Calculated properties

LDA gives TiPtSb (F-43m) a volume per atom of 19 Å3/atom.